GeVSe3 (P2_1/m, monoclinic)
functional: r2SCAN+rVV10
Ge 4s orbital occupancy per atom: 1.6
DOS-weighted average of E − EF over occupied Ge 4s states: -7.91 eV
Ge 4p orbital occupancy per atom: 2.1
V 3d orbital occupancy per atom: 3.7
DOS-weighted average of E − EF over occupied V 3d states: -1.68 eV
Se 4p orbital occupancy per atom: 4.4

ZrNi2 (Fd-3m)
functional: DFT (r2SCAN)
Zr 4d orbital occupancy per atom: 3.2
DOS-weighted average of E − EF over occupied Zr 4d states: -2.71 eV
Ni 3d orbital occupancy per atom: 8.8
DOS-weighted average of E − EF over occupied Ni 3d states: -2.34 eV

PdIr3Ca2As4 (P-4m2, tetragonal)
functional: DFT (r2SCAN)
real part of the relative permittivity at 633 nm: -5.1
ε2 at 633 nm: 9.9

In3Pt2Mg (Pmc2_1, orthorhombic)
functional: DFT (r2SCAN)
unscreened free-carrier plasma energy ħω_p: 4.09 eV
lowest of the three principal unscreened plasma energies: 3.03 eV
lowest plasmon frequency: 12.28 eV
localized surface plasmon resonance quality factor −ε1/ε2 at 633 nm: 0.37
solar absorptance of an opaque sample: 33 %
visible light transmittance of a 10 nm film: 23 %

InNi2Sr (R-3m, rhombohedral)
functional: DFT (r2SCAN)
abs(CQ) for Ni: 12.1 MHz
highest ν_NQR(Ni): 6.03 MHz
electric field gradient Vzz at In: 23.1 ×10²¹ V/m²
EFG asymmetry (In): 0.00
abs(CQ) for In: 432 MHz
highest ν_NQR(In): 71.9 MHz

HfAl2Si (Cmcm)
functional: DFT (r2SCAN)
nearest-neighbour bond length d(Al–Si): 2.56 Å
nearest-neighbour bond length d(Hf–Si): 2.71 Å

La6AsSe3S2 (C2/m, monoclinic)
functional: r2SCAN+rVV10
shear elastic modulus: 41.0 GPa
elastic modulus: 105 GPa
negative ratio of transverse to axial strain: 0.28
density ρ: 6.11 g/cm^3
bulk modulus B: 78.1 GPa
universal anisotropy factor AU: 2.2

SnAuPtPd (I-4m2, tetragonal)
functional: DFT (r2SCAN)
ε2 at 3 eV excluding the intraband (Drude) term: 11
ε2 at 5 eV excluding the intraband (Drude) term: 8.0